DFT results

Task: estimate the SCAN result for BaMg2Pt (#160) (remark: doubtful: it includes the strain energy of another functional's geometry).
Answer: enthalpy of formation -0.6 eV/atom

Q: What does SevenNet-0 (machine-learned potential) give for Zr2N (#164)?
A: The enthalpy of formation is -1.3 eV/atom.

Task: estimate the optB86b-vdW result for Zr2VRe (#166) (remark: doubtful: it includes the strain energy of another functional's geometry).
Answer: enthalpy of formation -0.1 eV/atom

Q: What does DFT (PBEsol) give for RuIr (P-6m2)?
A: The enthalpy of formation is 0.0 eV/atom.

Task: estimate the r2SCAN meta-GGA result for Pb5CdSe3Te3 (#156).
Answer: enthalpy of formation -0.6 eV/atom

Task: estimate the MS-PBEl result for Hf2RuPd (#123) (remark: doubtful: it includes the strain energy of another functional's geometry).
Answer: enthalpy of formation -0.7 eV/atom

Q: What does HSE06 hybrid DFT give for Ti3C2N (#139)?
A: The enthalpy of formation is -1.3 eV/atom.

Task: estimate the r²SCAN+SOC result for Hf2GaC (R-3m).
Answer: enthalpy of formation -0.9 eV/atom

Q: What does r²SCAN+SOC give for MgZrPdAg (#216)?
A: The enthalpy of formation is -0.4 eV/atom.

Q: What does PET-OMat-S+D3(BJ) (machine-learned potential) give for AgCuAl2Te4 (#121)?
A: The enthalpy of formation is -0.2 eV/atom.

Q: What does r2SCAN meta-GGA give for lanthanum nickel borocarbide (LaNi2B2C) (#139)?
A: The enthalpy of formation is -0.5 eV/atom.

Q: What does MS2 give for ordered Si0.2Ge0.8 (#160)?
A: The enthalpy of formation is 0.0 eV/atom.

Task: estimate the DFT (PBEsol) result for Li2BaI4 (#12).
Answer: enthalpy of formation -1.6 eV/atom

Q: What does PET-OMat-S (machine-learned potential) give for ZrTi2Co6Ge3 (#71)?
A: The enthalpy of formation is -0.5 eV/atom.

Q: What does DFT (PBEsol) give for ZrTiCSe (#187)?
A: The enthalpy of formation is -1.2 eV/atom.

Task: estimate the PET-MAD-S 1.6 (machine-learned potential) result for K4Pb2BiSb3 (#8).
Answer: enthalpy of formation -0.4 eV/atom

Q: What does DFT (PBEsol) give for Rb2Na2HfTe4 (C222)?
A: The enthalpy of formation is -0.9 eV/atom.

Task: estimate the DFT (PBEsol) result for SnCaF4 (#123).
Answer: enthalpy of formation -3.1 eV/atom

Task: estimate the SCAN result for Ca2GeP2 (Cmc21) (remark: doubtful: it includes the strain energy of another functional's geometry).
Answer: enthalpy of formation -0.9 eV/atom

Q: What does optB88-vdW give for Y2Ru3Ni (#166) (remark: doubtful: it includes the strain energy of another functional's geometry)?
A: The enthalpy of formation is -0.4 eV/atom.

Q: What does r2SCAN meta-GGA give for LiPdP (#216)?
A: The enthalpy of formation is -0.5 eV/atom.

Q: What does r2SCAN meta-GGA give for Sr2Bi2S7 (#74)?
A: The enthalpy of formation is -0.9 eV/atom.

Q: What does mBEEF give for K2Ca2I5Br (#38)?
A: The enthalpy of formation is -1.9 eV/atom.

Task: estimate the r2SCAN meta-GGA result for Zn2Sn2SSe2Te (#25).
Answer: enthalpy of formation -0.3 eV/atom

Task: estimate the r2SCAN meta-GGA result for BaZr2As2 (#139).
Answer: enthalpy of formation -1.1 eV/atom

Q: What does DFT (PBEsol) give for HfZrTi2N2 (Pm)?
A: The enthalpy of formation is -1.4 eV/atom.

Task: estimate the DFT-LDA result for FeIrRhGe (F-43m) (remark: doubtful: it includes the strain energy of another functional's geometry).
Answer: enthalpy of formation -0.1 eV/atom

Task: estimate the SCAN result for GaPS2Se2 (C2) (remark: doubtful: it includes the strain energy of another functional's geometry).
Answer: enthalpy of formation -0.4 eV/atom

Q: What does r²SCAN+SOC give for TiNbCu2Si4 (#99)?
A: The enthalpy of formation is -0.5 eV/atom.

Q: What does HSE06 hybrid DFT give for sodium aurate (NaAuO2) (#63)?
A: The enthalpy of formation is -0.7 eV/atom.

Task: estimate the HSE06 hybrid DFT result for RbBaAgVSe4 (#82).
Answer: enthalpy of formation -1.1 eV/atom

Task: estimate the DFT (PBEsol) result for Zr3CoNi2Si3 (P-62m).
Answer: enthalpy of formation -0.9 eV/atom